Al3 Pt4 Ti1 (#123) was studied in MS2, where its electronic DOS in a window of about ±0.2 eV centered on the Fermi energy equals 0.442 states/eV per atom.
Cr2 Mo3 (#123) (-1.2% [001] uniaxial strain) was studied in OFR2, where its electronic DOS in a window of about ±0.2 eV centered on the Fermi energy equals 0.593 states/eV per atom, its E(ε) − E(0) equals 2.537 meV per atom and its axial stress under uniaxial loading (tensile positive) equals -4.943 GPa.
Within r2SCAN meta-GGA, As2 Na2 O1 Sc2 (#139) (+3.6% [001] uniaxial strain) is found to have an electronic DOS in a window of about ±0.2 eV centered on the Fermi energy of 0.058 states/eV per atom, an E(ε) − E(0) of 5.623 meV per atom and an axial stress under uniaxial loading (tensile positive) of 2.416 GPa.
Co1 Sb2 W1 (#194) was studied in DFT-LDA (remark: doubtful), where its electronic DOS in a window of about ±0.2 eV centered on the Fermi energy equals 0.493 states/eV per atom.
Fe5 Pd4 Ru1 (#65) (under biaxial strain of -1% in the (100) plane) was studied in r2SCAN meta-GGA, where its electronic DOS in a window of about ±0.2 eV centered on the Fermi energy equals 0.791 states/eV per atom, its spin polarization ratio near the Fermi energy equals -28.01 % and its largest on-site spin moment equals 3.159 μB.
Al4 Cu1 Ni1 Rh2 (#38) (pressurized to 10 GPa) was studied in GGA-PBEsol (remark: doubtful: the average over energy may be far from the value at the Fermi level itself, and can even change the other way), where its electronic DOS in a window of about ±0.2 eV centered on the Fermi energy equals 0.363 states/eV per atom.
Ag3 La1 Y1 Zn1 (#8) was studied in r2SCAN meta-GGA, where its electronic DOS in a window of about ±0.2 eV centered on the Fermi energy equals 0.657 states/eV per atom.
Rb1 Ru1 S2 (#15) was studied in LAK (remark: doubtful: the average over energy may be far from the value at the Fermi level itself, and can even change the other way), where its electronic DOS in a window of about ±0.2 eV centered on the Fermi energy equals 0.918 states/eV per atom.
Au1 Hf1 Zn4 (#191) was studied in GGA-PBEsol, where its electronic DOS in a window of about ±0.2 eV centered on the Fermi energy equals 0.349 states/eV per atom.
Within EV93, Co3 Pt2 W3 (#25) is found to have an electronic DOS in a window of about ±0.2 eV centered on the Fermi energy of 0.819 states/eV per atom, a spin polarization ratio near the Fermi energy of -32.70 % and a largest on-site spin moment of 1.749 μB.
Mo1 P1 Re1 Sb3 (#8) was studied in r2SCAN meta-GGA, where its electronic DOS in a window of about ±0.2 eV centered on the Fermi energy equals 0.477 states/eV per atom.
Pd3 Pt3 Zn2 (#47) was studied in AM05, where its electronic DOS in a window of about ±0.2 eV centered on the Fermi energy equals 1.054 states/eV per atom.
ZrRuSi (Imm2) was studied in DFT-LDA, where its electronic DOS in a window of about ±0.2 eV centered on the Fermi energy equals 0.908 states/eV per atom.
U1 V2 (#227) was studied in DFT-LDA, where its electronic DOS in a window of about ±0.2 eV centered on the Fermi energy equals 1.898 states/eV per atom.
Within GGA-PBEsol, Hf3Zr3GeSi2 (P-62m) (+1.5% biaxial strain in the (11-20) plane) is found to have an electronic DOS in a window of about ±0.2 eV centered on the Fermi energy of 0.632 states/eV per atom, an E(ε) − E(0) of 6.547 meV per atom and an average in-plane stress (tensile positive) of 3.421 GPa.
Within AM05, C2 Ge3 Si3 (#6) (under biaxial strain of +1.5% in the (001) plane) is found to have an electronic DOS in a window of about ±0.2 eV centered on the Fermi energy of 0.162 states/eV per atom.
BaZnSb2 (P4/nmm) (+0.8% biaxial strain in the (001) plane) was studied in r2SCAN+SOC, where its electronic DOS in a window of about ±0.2 eV centered on the Fermi energy equals 0.149 states/eV per atom, its E(ε) − E(0) equals 1.041 meV per atom and its average in-plane stress (tensile positive) equals 0.691 GPa.
S1 Se2 Sn1 Zn2 (#44) was studied in LAK, where its electronic DOS in a window of about ±0.2 eV centered on the Fermi energy equals 0.164 states/eV per atom.
Al2 Cd2 Y1 (#139) was studied in r2SCAN meta-GGA, where its electronic DOS in a window of about ±0.2 eV centered on the Fermi energy equals 0.220 states/eV per atom.
Within GGA-PBEsol, Ta3C (Cmcm) (on the lattice of V3C) is found to have an electronic DOS in a window of about ±0.2 eV centered on the Fermi energy of 0.412 states/eV per atom.
Within DFT-LDA, AlB2-type TaB2 (#191) (-1% [0001] uniaxial strain) is found to have an electronic DOS in a window of about ±0.2 eV centered on the Fermi energy of 0.321 states/eV per atom and an average Fermi velocity of 8.951 10⁵ m/s.
Within GGA-PBEsol, Bi1 Fe2 O1 (#141) is found to have an electronic DOS in a window of about ±0.2 eV centered on the Fermi energy of 1.011 states/eV per atom and a largest on-site spin moment of 2.337 μB.
Within r2SCAN+D3(BJ)-ATM, A15 Nb3Al (Pm-3n) is found to have an electronic DOS in a window of about ±0.2 eV centered on the Fermi energy of 1.473 states/eV per atom.
Co1 Ir1 Rh1 V1 (#47) (pressurized to 8 GPa) was studied in HSE06 hybrid DFT, where its electronic DOS in a window of about ±0.2 eV centered on the Fermi energy equals 0.332 states/eV per atom and its average Fermi velocity equals 5.866 10⁵ m/s.
Within vdW-DF-cx, Hf1 U2 (#191) is found to have an electronic DOS in a window of about ±0.2 eV centered on the Fermi energy of 1.757 states/eV per atom and an average Fermi velocity of 2.101 10⁵ m/s.
Within AM05, Ga1 Ge1 Y1 (#194) is found to have an electronic DOS in a window of about ±0.2 eV centered on the Fermi energy of 0.317 states/eV per atom.
O1 V6 (#162) (at the lattice parameters of Fe6O) was studied in vdW-DF-cx, where its electronic DOS in a window of about ±0.2 eV centered on the Fermi energy equals 1.269 states/eV per atom.
Ir1 Sb1 (#186) was studied in HSE06 hybrid DFT, where its electronic DOS in a window of about ±0.2 eV centered on the Fermi energy equals 0.382 states/eV per atom and its average Fermi velocity equals 6.649 10⁵ m/s.
Eu2 Pt1 (#225) was studied in HSE06 hybrid DFT, where its electronic DOS in a window of about ±0.2 eV centered on the Fermi energy equals 0.219 states/eV per atom, its spin polarization ratio near the Fermi energy equals -19.59 % and its largest on-site spin moment equals 6.729 μB.
Within r2SCAN meta-GGA, As1 Pd2 Rh2 Sb1 (#99) (-1% [110] uniaxial strain) is found to have an electronic DOS in a window of about ±0.2 eV centered on the Fermi energy of 0.147 states/eV per atom, an E(ε) − E(0) of 0.935 meV per atom and an axial stress under uniaxial loading (tensile positive) of -1.839 GPa.
Within r2SCAN+SOC, Al2 Cd5 (#139) (pressurized to 2.5 GPa) is found to have an electronic DOS in a window of about ±0.2 eV centered on the Fermi energy of 0.261 states/eV per atom.
Hf4NiGaN2 (P-6m2) (on the lattice of Hf4ZnGaN2) was studied in optB88-vdW, where its electronic DOS in a window of about ±0.2 eV centered on the Fermi energy equals 0.620 states/eV per atom.